{"compound": "Al3SbSe4", "space_group": "C2/m", "method": "r2SCAN+rVV10", "formation energy from the elements [eV/atom]": -0.8}
{"compound": "RuCoFeGe", "space_group": "P2_1/m", "method": "r2SCAN", "formation energy from the elements [eV/atom]": -0.2}